Simulation summary

GAM gives the point defect V_Sb[0] (site 4 of 6) in ordered Ga₀.₆₂₅Al₀.₃₇₅As₀.₂₅Sb₀.₇₅ [Pm] (32-atom host supercell, chemical potentials taken from the elemental phases) a formation energy of 2.47 eV.
r²SCAN+D3(BJ)-ATM predicts that the point defect In_Ga (site 2 of 6) in Ga₆As₅Sb [Pm] (1-in-24 replacement) has a calculated widest gap near the Fermi level of 0.457 eV and a calculated gap between filled and empty levels of 0.457 eV.
v2-sregTM gives Al₃Zn₄AgBa₂ [P4̄m2] a density of states within about 0.4 eV of the Fermi level of 0.523 states/eV per atom.
DFT (r2SCAN) gives a neutral Cd vacancy in Rb2Cd2SSe2 [C2/m] (28-atom cell) a largest spin moment on one atom of 0.410 μB.
DFT (r2SCAN) gives a (0001)-oriented CuPd₃ surface [P6₃/mmc] (d_slab = 8.9 Å) a density of states within about 0.2 eV of the Fermi level of 1.150 states/eV per atom.
DFT-PBEsol predicts that the point defect P_S (site 3 of 3) in PtHf₂S₆ [P3̄m1] (1-in-24 replacement) (remark: doubtful: it includes the strain energy of another functional's geometry) has a substitution energy of 2.47 eV.
DFT (r2SCAN) gives Mo substituting for Ta in TaCo2Al [Fm-3m] (1 in 8) a substitution energy of 0.95 eV.
DFT-PBEsol predicts that the point defect Nb_Mg in post-perovskite MgGeO₃ (1-in-6 replacement) (remark: doubtful: the moment doesn't fit the electron count, so bands are partly filled on this k-mesh) has a net spin moment of the cell of 1.649 μB and a largest spin moment on one atom of 1.075 μB.
PET-OMat-S (machine-learned potential) gives AgPt₂Ru₃ [Cm] a lowest optical phonon at the zone centre (negative if imaginary) of 64.95 cm⁻¹.
DFT (LDA) predicts that a sheet of HfTiSSe3 [Pm] (2 layers) has a work function of 5.67 eV.
rVV10 predicts that a (110)-oriented WO₂ surface [Fm3̄m] (d_slab = 8.6 Å) has a work function of 4.27 eV. Experimentally, WO2 (P21/c) has a work function of 4.95 eV.
r²SCAN+rVV10 predicts that a neutral N vacancy (site 1 of 6) in TiTa3W2N6 [P3m1] (48-atom cell) has a density of states within about 0.4 eV of the Fermi level of 0.332 states/eV per atom, a spin polarisation near the Fermi level of -11.27 %, a net spin moment of the cell of 1.357 μB and a largest spin moment on one atom of 0.216 μB.
HSE06+D3(BJ) predicts that the point defect Hf_Zr in ZrI₂Cl [Ama2] (1-in-8 replacement) has a density of states within about 0.4 eV of the Fermi level of 0.166 states/eV per atom.
hybrid DFT (HSE06) gives the point defect Sc_Ca (next to 12 Al and 4 Ca) in Al₈YCa₃ [P3m1] (1-in-9 replacement) a substitution energy of -0.32 eV.
HSE12s gives the point defect F_O (next to 2 Ti) in Ti₂ScSr₃O₉ [P3̄m1] (1-in-18 replacement) a density of states within about 0.4 eV of the Fermi level of 0.228 states/eV per atom.
r²SCAN+rVV10 predicts that Pd substituting for Bi (site 2 of 2) in SrBi2O4 [C2/m] (12.5% Pd) has a lattice constant a of 18.88 Å, a lattice constant b of 4.271 Å, a lattice constant c of 5.910 Å, a mean distance from the doped site to its 4 nearest neighbours of 1.987 Å and a change in volume per atom of -4.234 %.
DFT (r2SCAN) gives a (101̄0)-oriented Nb₃CN₂ surface [P6̄2m] (d_slab = 17.8 Å) a mean distance to the nearest neighbour of 2.196 Å, a distance between the film's outermost nuclei of 16.20 Å and a shortest distance between two atoms of 2.056 Å.
HSE03 predicts that the point defect Pb_In in damiaoite (In₂Pt) (1-in-16 replacement) has a density of states within about 0.4 eV of the Fermi level of 0.385 states/eV per atom.
r²SCAN+rVV10 gives CdSn2S3 [Imm2] a lowest optical phonon at the zone centre (negative if imaginary) of 43.70 cm⁻¹.
DFT-PBEsol predicts that Mg2LaPt [Cmcm] (remark: without LO-TO splitting) has a highest zone-center phonon frequency of 257 cm⁻¹.
HISS predicts that the point defect Mn_Cu in orthorhombic Cu₂GeSe₃ (1-in-10 replacement) has a net spin moment of the cell of 4.547 μB and a largest spin moment on one atom of 4.529 μB.
PET-OMat-S (machine-learned potential) gives a neutral H interstitial in Ba2MgBiO6 [Fm-3m] (30-atom cell, from the pure elements) a formation energy of -1.80 eV.
DFT (r2SCAN) gives Ni₂Cu₂AuZr [Imm2] a volume of 13.4 Å³ per atom.
DFT (r2SCAN) predicts that the (110) surface of Zr [Fm-3m] (14.2 Å film) has a work function of 3.18 eV. In experiments on Zr (P63/mmc), the work function is 4 eV (polycrystal, preferred literature value).